Computed values

Crystal & Symmetry & Functional & Lattice constant a [Å] & Lattice constant c [Å] & Density [g/cm³] & Mean distance to the nearest neighbour [Å] & Shortest distance between two atoms [Å] \\
\hline
Sc$_{2}$TiZn$_{6}$ & No. 191 & r²SCAN & 7.421 & 3.086 & 5.981 & 2.604 & 2.448 \\